Computed values

Q: What does HSE06 hybrid DFT give for Cs2HfClBr5 (I4mm)?
A: The E_f is -1.9 eV per atom.

Task: estimate the vdW-DF result for tetragonal ordered Ca2Cu4Si0.5Ge0.5As3 (I-42m, No. 121) (remark: doubtful: it includes the strain energy of another functional's geometry).
Answer: E_f -0.4 eV per atom

Q: What does mBEEF give for trigonal intermetallic AgCoCu2Al6 (P3m1, No. 156) (remark: doubtful: it includes the strain energy of another functional's geometry)?
A: The E_f is -0.3 eV per atom.

Q: What does optB88-vdW give for rhombohedral rubidium copper fluoride (RbCuF6) (R-3m, No. 166)?
A: The E_f is -1.6 eV per atom.

Task: estimate the SCAN result for hexagonal KCdCO3F (P-6m2, No. 187).
Answer: E_f -1.9 eV per atom

Q: What does PET-MAD-S 1.6+D3(BJ) (machine-learned potential) give for trigonal PoBiBr (P3m1, No. 156)?
A: The E_f is -0.6 eV per atom.

Task: estimate the r2SCAN meta-GGA result for Zr3PbO (Cmcm).
Answer: E_f -1.3 eV per atom

Task: estimate the DFT (PBEsol) result for orthorhombic barium hafnium selenide (BaHfSe3) (Amm2, No. 38).
Answer: E_f -1.6 eV per atom

Q: What does BEEF-vdW give for orthorhombic zirconium copper nitride (Zr3CuN) (Cmcm, No. 63)?
A: The E_f is -0.8 eV per atom.

Q: What does BLYP give for cubic intermetallic TaRhCo4 (F-43m, No. 216) (remark: doubtful: it includes the strain energy of another functional's geometry)?
A: The E_f is -0.1 eV per atom.

Q: What does mBEEF give for monoclinic vanadium manganese carbide (V2Mn2C3) (C2/m, No. 12) (remark: doubtful: it includes the strain energy of another functional's geometry)?
A: The E_f is -0.3 eV per atom.

Task: estimate the DFT (PBEsol) result for Sc3GaAlSb5 (Imm2).
Answer: E_f -0.2 eV per atom

Task: estimate the PET-OMat-S (machine-learned potential) result for hexagonal zirconium selenide (ZrSe) (P63/mmc, No. 194).
Answer: E_f -1.3 eV per atom

Task: estimate the r2SCAN meta-GGA result for V4NiGaC2 (P-6m2).
Answer: E_f -0.5 eV per atom

Q: What does r2SCAN meta-GGA give for tetragonal iridium cadmium silicide (Ir4Cd3Si) (I4/mmm, No. 139)?
A: The E_f is 0.1 eV per atom.

Q: What does DFT-LDA give for Rb2K2AuBr2Cl (P2/m) (remark: doubtful: it includes the strain energy of another functional's geometry)?
A: The E_f is -1.5 eV per atom.